## Na₃Bi₄Sb (space group #123)
r2SCAN+rVV10 results
energy of formation: -0.2 eV per atom

## PdAs₃ (space group #204)
GGA-PBEsol results
energy of formation: -0.2 eV per atom

## LiV₂Os (space group #225)
r²SCAN results
energy of formation: 0.0 eV per atom

## NaGeP (space group #160)
r²SCAN results
energy of formation: -0.3 eV per atom

## PbGe₂S₃ (space group #40)
vdW-DF3-opt2 results
energy of formation: -0.4 eV per atom

## Hf₂NbN₃ (space group #164)
r²SCAN results
energy of formation: -1.6 eV per atom

## BiScS₃ (space group #62)
r²SCAN results
energy of formation: -1.3 eV per atom

## rubidium fluoroborate (RbBF₄) (space group #216)
r2SCAN+rVV10 results
energy of formation: -3.2 eV per atom
measured: RbBF4 (Pnma): formation enthalpy -1880 kJ/mol

## UB₂C (space group #166)
r²SCAN results
energy of formation: -0.5 eV per atom

## LiSr₄B₃N₆ (space group #229)
r2SCAN+rVV10 results
energy of formation: -1.3 eV per atom

## NaBaNiGe (space group Cmcm)
r²SCAN results
energy of formation: -0.4 eV per atom

## SrSmCoO₄ (space group #107)
r²SCAN results
energy of formation: -2.7 eV per atom

## SrAuSn3 (space group P4/nmm)
r²SCAN results
energy of formation: -0.4 eV per atom

## La₃CoN (space group #62)
r²SCAN results
energy of formation: -0.6 eV per atom

## KLuO₂ (space group #166)
r²SCAN results
energy of formation: -3.0 eV per atom

## KHg2Tl2 (space group I4/mmm)
r²SCAN results
energy of formation: -0.1 eV per atom

## LaNiH₃ (space group #63)
r²SCAN results
energy of formation: -0.5 eV per atom

## In₂NbO₅ (space group #62)
r²SCAN results
energy of formation: -2.1 eV per atom

## Zr2PCl2 (space group R-3m)
r2SCAN+rVV10 results
energy of formation: -1.8 eV per atom

## Fr₂YAcS₄ (space group #166)
r²SCAN results
energy of formation: -2.1 eV per atom

## GaNbO4 (space group C2/m)
r²SCAN results
energy of formation: -2.6 eV per atom

## Na₄Cd₃ZnF₁₂ (space group #146)
r²SCAN results
energy of formation: -2.7 eV per atom

## Tl2Mo2O7 (space group Cmce)
r2SCAN+rVV10 results
energy of formation: -1.8 eV per atom

## Ba4Pt3Si (space group Amm2)
r²SCAN results
energy of formation: -0.8 eV per atom